With SevenNet-0 (machine-learned potential), we obtain for Se_P (site 4 of 6) in AlB2P3 [P3m1, No. 156] (sublattice concentration 1/18) a substitution energy of -0.15 eV.
With vdW-DF2, we obtain for Fe_Pt (10-fold site) in ZrPt7Ge2 [Fmmm, No. 69] (sublattice concentration 1/21) (remark: doubtful: it includes the strain energy of another functional's geometry) a substitution energy of 0.61 eV.
Calculations on Pb_Ag in Ag2CdSnS4 [Pmn2_1, No. 31] (sublattice concentration 1/8) with r²SCAN+SOC (remark: doubtful: it includes the strain energy of another functional's geometry) yield a substitution energy of 0.85 eV.
With DFT-PBEsol, we obtain for Nb_Pt in FeSi-type PtAl (sublattice concentration 1/16) a substitution energy of 3.03 eV.
Calculations on Zn_Ag in Co2AgAl [P-6m2, No. 187] (sublattice concentration 1/9) with PET-OMat-S (machine-learned potential) yield a substitution energy of -0.87 eV.
Calculations on As substituting for Ge (site 4 of 6) in SnGe3Si [Cm] (1 in 18) with hybrid DFT (HSE06) (remark: doubtful: it includes the strain energy of another functional's geometry) yield a substitution energy of 0.76 eV.
Calculations on Cl_Se (4-fold site) in Rh4InSe8 [I-4m2, No. 119] (sublattice concentration 1/16) with DFT (r2SCAN) yield a substitution energy of -0.70 eV.
With DFT (r2SCAN), we obtain for Ce substituting for Ti in C54 TiSi2 [Fddd] (1 in 12) a substitution energy of 3.35 eV.
With DFT (r2SCAN), we obtain for Mo_Nb in cation-ordered rock-salt lithium orthoniobate (sublattice concentration 1/4) a substitution energy of 3.58 eV.
With PET-OMat-S (machine-learned potential), we obtain for Cl_S in Ag2HgGeSTe3 [Cm, No. 8] (sublattice concentration 1/4) a substitution energy of -0.59 eV.
Calculations on Pb_As in Cu3AsTe4 [Pmn2_1, No. 31] (sublattice concentration 1/4) with hybrid DFT (HSE06) yield a substitution energy of -0.23 eV.
With DFT (LDA), we obtain for Cd_Al in Sr3Al2As4 [C2/c, No. 15] (sublattice concentration 1/8) (remark: doubtful: it includes the strain energy of another functional's geometry) a substitution energy of 1.38 eV.